compound  symmetry  case  theory  remark  result
amorphous In-Ga-O with In:Ga = 2:1  -  O atom (neighbours Ga at 1.94 Å (which has 5 O), Ga at 2.07 Å (5 O), In at 2.08 Å (5 O), In at 2.36 Å (6 O)), defect-free quenched configuration #4, spectral broadening 1 eV, measured ZnO peak used as the energy calibration standard  r²SCAN with a full core hole  such values missed their lab check; a learned potential made the glass  onset of the O K-edge absorption (where the cross-section reaches 0.25 Mb) 531.94 eV; centroid of the O K-edge absorption (over 528 to 548 eV) 538.65 eV; peak energy of the O K-edge absorption (1st of 3 peaks) 534.5 eV; peak energy of the O K-edge absorption (2nd of 3 peaks) 537.7 eV; peak energy of the O K-edge absorption (3rd of 3 peaks) 540.8 eV
Zn replacing Hf near the interface of an amorphous HfO2 layer on amorphous InGaZnO4  -  0.5 Å from interface 2 in a-HfO2, coordinated by 8 O  HISS  one site in one model; includes a wider rearrangement of the stack; involves a charge at which the stack's own anions bond to each other; not converged with the cell's size; the same calculation in HSE06 missed its lab check  effective correlation energy U (charge +1) -0.54 eV; effective correlation energy U (charge 0) 0.82 eV
ZB gallium(III) arsenide  -  vacancy–zinc complex (V_As–Zn_Ga), spin-polarized, total moment 1 μB at charge state +1 and 0 μB at charge state 0, not the lowest-energy structure but a metastable one at charge state 0  DFT-r2SCAN  one charge is never the lowest (negative U); one vibration describes it poorly; one charge would lose its carrier to a band; such values missed their lab check  effective phonon energy (charge +1, along the +1/0 configuration coordinate) 9 meV; Huang Rhys factor (charge 0, from the geometry of charge +1) 55; effective phonon energy (charge 0, along the +1/0 configuration coordinate) 12 meV; emission width at 0 K (electron capture at charge +1) 0.14 eV
freestanding (111)-oriented nonpolar Pbcn HfO2 thin film with a thickness of 5 cation layers  -  Miller indices referred to a 4.9 × 5.7 × 5.2 Å cell, clean surface  r²SCAN on r²SCAN+rVV10 geometries  not checked against measurements; it may have no barrier to the lower form; only metastable  surface energy (mean of both faces) 1.49 J/m2; energy relative to the bulk monoclinic (P21/c) phase 539.5 meV per cation; magnitude of the difference between its faces' vacuum levels 0.00 eV
Al(C2H5)3F(ads) → Al(C2H5)3(ads) + F(ads) on RuAl(110) with mixed Al/Ru termination  -  -  harmonic transition-state theory on optB88-vdW//rev-vdW-DF2  the same calculation in rev-vdW-DF2 missed its lab check on barriers; a bond is so stretched that an adsorbate may be little more than its pieces  log10 of the forward rate constant in s⁻¹ (200 °C) 9.9; log10 of the forward rate constant in s⁻¹ (300 °C) 10.4; log10 of the forward rate constant in s⁻¹ (400 °C) 10.8
adsorbed H2 on IrAl(110) (mixed Al/Ir termination, CH3 precoverage 8.8 nm⁻²)  -  surface cell area 1.02 nm²  optB88-vdW//rev-vdW-DF2  the same calculation in rev-vdW-DF2 missed its lab check on clean surfaces; it may split as it lands  change in adsorption energy from the clean surface (positive if weaker) -0.02 eV
quartz-type germanium oxide  -  phosphorus–aluminum complex (P_Ge–Al_Ge), charge 0, C1 symmetry, local vibrational mode: the 2nd highest of 12, mainly a stretch of O-P  DFT-r2SCAN  -  share of the mode's kinetic energy (on an O 1.55 Å from the defect's P) 0.61; share of the mode's kinetic energy (on the defect's P) 0.24; angle of the motion from the c axis (for the defect's P) 34 degrees
α-Al2O3  R-3c  Ga on Al's site next to La on Al's site, charge -2  DFT-r2SCAN  -  Bader charge of O (one atom 3.0 Å from the defect's centre) -1.65 e; Bader charge of O (one atom 3.1 Å from the defect's centre) -1.63 e; Bader charge of O (one atom 3.3 Å from the defect's centre) -1.68 e; Bader charge of O (mean over 2 atoms 3.5 Å from the defect's centre) -1.61 e; Bader charge of O (one atom 3.7 Å from the defect's centre) -1.64 e; Bader charge of O (one atom 3.9 Å from the defect's centre) -1.67 e
OH-terminated α-cristobalite SiO2(101) bearing 4.9 single Si–OH groups per square nanometer  -  C atom (in C9H17N2O3Zr; bonded to 2 H, N and O) of the adsorbed product of the step O-Zr(C5H5)(NMe2)2* + O3 → O-Zr(C5H5)(NMe2)(NMeCH2-OOOH)* (earlier: ZrCp(NMe2)3 binds at O-H and loses NMe2 as HNMe2), θ = 0.61 nm⁻²  r²SCAN on r²SCAN+rVV10 geometries  the product may have lower forms  Bader charge of C (ground state) 0.93 e; Bader charge of C (with the core hole, counting its charge) -0.26 e
transition state for diffusion of F into the Mo/Si-terminated tetragonal MoSi2(110) surface  -  the most weakly bound atom of an adsorbed layer of 9.3 F atoms/nm² (5 per cell), with the others left on the surface, between its most stable site on the surface and that 2.15 to 4.3 Å deep  rev-vdW-DF2  rough, as the saddle is mainly a motion of other atoms; the saddle leads to a state with another adatom moved  vibrational frequency of F in the fixed host (lower of two modes across the path) 361 cm⁻¹; vibrational frequency of F in the fixed host (higher of two modes across the path) 437 cm⁻¹
In-Ga-Zn oxide (amorphous, 3:1:1 metal atomic ratio)  -  O atom (bonded to 2 In, 1 Ga and 1 Zn at 1.95 to 2.22 Å), quenched structure 8, no defects  LAK on r²SCAN geometries  such values missed their lab check; a learned potential made the glass  quadrupole coupling C_Q of ¹⁷O -2.36 MHz
H_i near the Al2O3/4H-SiC(0001) interface  -  0.4 Å into the amorphous Al2O3 from interface 2, the C face, (000-1), of 4H-SiC against Al2O3, bonded to 1 C at charge +1, bonded to 1 C at charge -1, Fermi level at the VBM of 4H-SiC, against H2 molecules  DFT-r2SCAN  one site in one model; not checked against measurements  formation energy (charge +1) -0.92 eV
first transition state in the aqueous cleavage of the Ge-O bond of Ge(OH)3-OH by acid hydrolysis with H3O⁺  -  3 further explicit waters, etchant at 1 mol/L, associative path; at this point: Ge-O forms and H transfer  B3LYP-D4/C-PCM  -  Ge-O distance (bond to the leaving group) 1.875 Å; magnitude of the imaginary frequency 376 cm-1; Ge-O distance (forming bond) 2.176 Å; angle between the forming bond and the bond to the leaving group 176 degrees
ligand-transfer intermediate in the gas-phase reaction MoO2I2 + BCl3 → MoO2ClI + BCl2I  -  singlet spin state, old bonds retained alongside the new  ωB97X-D3(BJ)  -  entropy at 298 K and 1 bar relative to the separated reactants -159.2 J/(mol K); total Hirshfeld charge on the first reactant's atoms 0.17 e
bixbyite In2O3  Ia-3  Te on O's site, net spin 0 μB at charge +2 and 1 μB at charge +1  DD-r²SCAN  one charge is never the lowest (negative U); the host also self-traps holes; such barriers missed their lab check, and real ones can be far lower  classical capture barrier from the configuration-coordinate curves (hole capture at charge +1) 0.49 eV
β-phase Si3N4 (0001) surface with areal densities of 6.0 NH2/nm² and 6.0 NH/nm²  -  band of the wag of NH2 bonded to Hf (mixed with the torsion of NH2 bonded to Hf; 3 modes per cell) at the reacting site after the step N-HfCl(NH2)2* + NH3 → N-Hf(NH2)3* + HCl (earlier: HfCl4 binds at N-H and loses Cl as HCl, then NH3 replaces the grafted group's Cl with NH2, releasing HCl (twice)), cell area 1.5 nm²  DFT-PBEsol  not checked against measurements; the product may have lower forms; less sure, as it couples to atoms that were held; rough, from few k-points  infrared intensity (per cell, summed over both in-plane directions) 330 km/mol